First-principles data

MGGAC gives the (0001) surface of Hf2Se (P63/mmc) (12.2 Å film) a work function Φ of 4.2 eV. vdW-DF-cx gives the (100) surface plane of W2Al5 (P4/mbm, No. 127) (18.2 Å thin film) a work function Φ of 4.3 eV. rev-vdW-DF2 gives the (001) surface plane of tetragonal cesium superoxide (I4/mmm, No. 139) (7.1 Å thin film) (remark: doubtful: it includes the strain energy of another functional's geometry) an E_surf of 0.2 J m⁻². DFT-r2SCAN gives neutral interstitial Li in Tl2CrFeF6 (I4/mmm, No. 139) (30-atom supercell) (remark: doubtful: the moment doesn't fit the electron count, so bands are partly filled on this k-mesh) a net magnetic moment of the simulation cell (spin only) of 23.35 μB and a largest atomic spin magnetic moment of 3.773 μB.